Computed values

* rhombohedral K3TlF4 (R3m), carriers: electrons: PBEsol, with HSE06's band energies electrons' density-of-states mass on HSE06's bands 2.21 mₑ
* rhombohedral LiSmSe2 (R-3m), carriers: both: PBEsol, with HSE06's band energies electrons' density-of-states mass on HSE06's bands 1.03 mₑ, hole mobility from full matrix elements, along the best axis 50 cm²/(V s), hole mobility in the basal plane, where the crystal is tetragonal, trigonal or hexagonal 13 cm²/(V s), hole mobility along c, where the crystal is tetragonal, trigonal or hexagonal 50 cm²/(V s), weighted hole mobility, the mobility times the density-of-states mass to the power 3/2 34 cm²/(V s), momentum relaxation time of holes 10 fs